Calculated properties

Compound, System, Functional, Remark, Bond dissociation energy at 0 K [eV]
AsH2(NH2) → AsH(NH2) + H (gas phase), -, B2GP-PLYP-D3(BJ)//ωB97X-D3(BJ), not checked against measurements, 2.80
gas-phase dissociation cod → C8H11 (SMILES [CH]1/C=C\CC/C=C\C1) + H, "parent molecule: 1,5-cyclooctadiene", CCSD(T)//ωB97X-D3(BJ), not checked against measurements, 3.64
AsO2H → As(O)H + O (gas phase), -, CCSD(T)//ωB97X-D3(BJ), not checked against measurements, 3.66
CCl2Br → CClBr + Cl (gas phase), -, ωB97M-V//ωB97X-D3(BJ), not checked against measurements, 2.91